Simulation summary

With rev-vdW-DF2//r²SCAN+rVV10, we obtain for the removal of one surface atom as AlCl3(g) on Cl-adsorbed Al(111) (θ = 14.5 Cl/nm², initially adsorbate-free surface) (0.83 nm² slab cell) (remark: not checked against measurements; a rebuilt layer, which a real surface needn't reach; an upper bound) a minimum removal energy over the sites sampled, any ligands coming from the surface of 0.89 eV.

With rev-vdW-DF2//r²SCAN+rVV10, we obtain for the removal of one surface atom as Ni(g) on initially bare NiSi(010), in the setting Pnma, whose b is the shortest axis, after adsorbing 28.3 H per nm² (1.13 nm² cell) (remark: not checked against measurements; a rebuilt layer, which a real surface needn't reach; an upper bound; the starting surface has a lower form) a minimum removal energy over the sites sampled, any ligands coming from the surface of 5.53 eV.

With RPBE//r²SCAN+rVV10, we obtain for the removal of one surface atom as CoH(g) on initially bare CoSi2(111), ending in a Si-Co-Si trilayer, after adsorbing 16.4 H per nm² (1.10 nm² cell) (remark: not checked against measurements; an upper bound) a minimum removal energy over the sites sampled, any ligands coming from the surface of 4.72 eV.

With RPBE//r²SCAN+rVV10, we obtain for the removal of one surface atom as NH3(g) on AlN(10-10), with one OH on each top Al and one H on each top N, after adsorbing 6.5 HF per nm² (0.93 nm² slab cell) (remark: not checked against measurements; a rebuilt layer, which a real surface needn't reach; an upper bound; the starting surface has a lower form) a minimum removal energy over the sites sampled, any ligands coming from the surface of 0.15 eV.

With rev-vdW-DF2//r²SCAN+rVV10, we obtain for the removal of one surface atom as HfCl4(g) on amorphous HfO2 with 6.7 OH per nm², after replacing 6.7 OH per nm² by Cl (1.20 nm² cell) (remark: not checked against measurements; a rebuilt layer, which a real surface needn't reach; an upper bound; one patch of a glass that a learned potential made) a minimum removal energy over the sites sampled, any ligands coming from the surface of 4.05 eV.

With r²SCAN+rVV10, we obtain for the removal of one surface atom as SiH2(g) on initially unpassivated, dimerized silicon (100) in the buckled p(2×2) structure, after adsorbing 6.8 hydrogen atoms per nm² (1.18 nm² slab cell) (remark: not checked against measurements; an upper bound) a minimum removal energy over the sites sampled, any ligands coming from the surface of 6.80 eV.

Calculations on the removal of one surface atom as H2O(g) on structurally rearranged OH-functionalized amorphous InGaZnO$_{4}$ that has adsorbed 0.9 HCl molecules per square nanometer (1.16 nm² slab cell) with RPBE//r²SCAN+rVV10 (remark: not checked against measurements; a rebuilt layer, which a real surface needn't reach; an upper bound; one patch of a glass that a learned potential made) yield a minimum removal energy over the sites sampled, any ligands coming from the surface of 0.39 eV.

Calculations on the removal of one surface atom as AlBr3(g) on initially clean α-Al$_{2}$O$_{3}$(0001) surface after adsorption of 2.9 HBr molecules per nm² (1.37 nm² slab cell) with rev-vdW-DF2//r²SCAN+rVV10 (remark: not checked against measurements; an upper bound) yield a minimum removal energy over the sites sampled, any ligands coming from the surface of 7.09 eV.